| Compound | Space group | System | Method | Remark | Result |
|---|---|---|---|---|---|
| alpha-quartz SiO₂ | P3₂21 | substitutional Ge impurity at the Si site neighboring a substitutional Ga impurity at the Si site (Ge_Si–Ga_Si), charge 0, spin 1/2, about C1 symmetry, nucleus: O with 1 Si at 1.60 Å and 1 Ga at 1.78 Å, 2.75 Å from the atom with the most spin | PBEsol on HSE06 geometries | HSE06, which gave the structure, may spread the hole too far | a_iso(¹⁷O) -7.34 MHz; anisotropic ¹⁷O hyperfine coupling constant b (A∥ = a + 2b) -21.6 MHz; quadrupolar coupling constant χ of oxygen-17 -3.60 MHz; Voronoi spin population of the atom 0.139 electrons |
| reaction Ru(Me-amd)2(CO)2* → Ru(CH3NC(CH3)NCH2)(Me-amd)(CO)2* + H* on Ru(10-15) precovered with 11.8 H per nm² | - | 1.69 nm² cell, Me-amd: N,N'-dimethylacetamidinate | optB88-vdW//rev-vdW-DF2 | the same calculation in rev-vdW-DF2 missed its lab check on clean surfaces' barriers; it binds differently on the clean surface | transition-state destabilization relative to the clean surface, both energies referenced to the gas (positive = less stable) 1.74 eV |